{"compound": "BN", "space_group": "F-43m", "system": "Mn on B's site, charge +1, spin 1/2, about D2d symmetry, nucleus: B with 4 N at 1.54 to 1.57 Å, 2.62 Å from the atom with the most spin, mean of 8 alike", "method": "r²SCAN on HSE06 geometries", "quadrupole coupling eQVzz/h of ¹¹B [MHz]": -0.38, "net spin on the atom (in its Voronoi cell) [electrons]": 0.003}